r2SCAN meta-GGA gives MgB2GeN4 (space group I-42m) (+2.4% uniaxial strain along [100], other dimensions held) a nearest-neighbor distance averaged over all atoms of 1.721 Å, a smallest first-neighbour distance of germanium of 1.862 Å and a longest Ge–neighbour distance in the first coordination sphere of 1.862 Å.
r2SCAN meta-GGA predicts that NbPt2 (space group Immm) (+2% uniaxial strain along [010]) (remark: without LO-TO splitting) has a highest-frequency Γ mode without LO–TO splitting of 188 cm-1.
r2SCAN meta-GGA predicts that WRu2Ni (space group P4/mmm) (+2% uniaxial strain along [001], other dimensions held) has a density of electronic states g(E) within roughly 0.2 eV on either side of the Fermi level of 0.551 states/eV per atom, a Fermi-surface average of v_F of 4.820 10⁵ m/s, a strain energy of 7.100 meV atom⁻¹ and a σ (uniaxial, tension positive) of 8.384 GPa.
HSE06 hybrid DFT gives Sr3Ca3Ga4As8 (space group #5) a maximum zone-centre phonon frequency ω_max of the modelled cell of 254.0 cm-1 and a mixing energy relative to Ca3Ga2As4 and Sr3Ga2As4 in the C2/c structure of 5.931 meV atom⁻¹.